| Compound | Symmetry | Method | Energy of mixing from ZnGa2SSe3 and ZnGa2STe3 in the P1 structure [meV/atom] |
|---|---|---|---|
| ZnGa2STe2Se | P1 | MS-B86bl | 12.38 |